{"compound": "ordered GeSe0.75S0.25", "space_group": "P-1", "system": "ruthenium substituting for germanium (RuGe), ordered alloy, 2i site coordinated by 1 S and 2 Se, mean distance 2.53 Å", "method": "DD-RSH-CAM", "remark": "a charge may not be stable", "lowest stable charge state [e]": -2}
{"compound": "ordered Ga0.875Al0.125As", "space_group": "F-43m", "system": "rhenium substituting for gallium (ReGa), ordered-alloy cell, site 4a, As coordination number 4, mean interatomic distance to these As atoms 2.46 Å", "method": "DD-RSH-CAM", "remark": "a charge may not be stable", "lowest stable charge state [e]": -1}
{"compound": "Pb2ZrTiO6", "space_group": "R3m", "system": "interstitial Pt", "method": "r2SCAN with HSE06 band edges", "remark": "a lower state may be missing; a further charge may be stable", "lowest stable charge state [e]": 0.00}
{"compound": "wurtzite CdSe", "space_group": "P63mc", "system": "Pb on Cd's site", "method": "r2SCAN+rVV10 with HSE06 band edges", "remark": "a further charge may be stable", "lowest stable charge state [e]": 0.00}
{"compound": "YAl3N4", "space_group": "Cm", "system": "Ce on Al's site, an ordered alloy, on the 2a site with 4 N neighbours at a mean 1.96 Å", "method": "DD-RSH-CAM", "remark": "a charge may not be stable; not checked against measurements", "lowest stable charge state [e]": -3}
{"compound": "HfZrO4", "space_group": "Cmmm", "system": "interstitial Ar", "method": "r2SCAN with HSE06 band edges", "remark": "the carriers may be the host's own; a lower state may be missing; a further charge may be stable", "lowest stable charge state [e]": 0.00}
{"compound": "α-TeO2", "space_group": "P41212", "system": "interstitial Zn", "method": "DD-RSH-CAM", "remark": "a lower state may be missing; this method missed its lab check", "lowest stable charge state [e]": -2}
{"compound": "cubic La2O3", "space_group": "Ia-3", "system": "interstitial Au", "method": "r2SCAN with HSE06 band edges", "remark": "a lower state may be missing; the carriers may be the host's own; the guest may have taken a host atom's site; a further charge may be stable", "lowest stable charge state [e]": -1}